crystal  case  method  result
product complex of the gas-phase abstraction Cu(hfac)(cod) + OH → Cu(cyclo[CH2CH2CHCHCH2CHCHCH])(hfac) + H2O  doublet; cod: 1,5-cyclooctadiene, hfac: hexafluoroacetylacetonate  ωB97X-D3(BJ)  scissile C–H bond distance 3.09 Å; Mayer bond order of the reaction's scissile C–H bond 0.00; oxygen–hydrogen distance for the bond that the reaction forms 0.97 Å; Mayer bond order (MBO) of the O–H bond created during the reaction 1.00
the transition state of the gas-phase abstraction Cu(acac)2 + O → Cu(CH3C(O)CHC(CH2)O)(acac) + OH  quartet path; acac: acetylacetonate  ωB97X-D3(BJ)  C···H separation in the bond undergoing cleavage 1.27 Å; Mayer bond order of the breaking C–H bond 0.59; distance between the O and H atoms of the bond being made 1.25 Å; MBO(O···H) for the bond being formed 0.46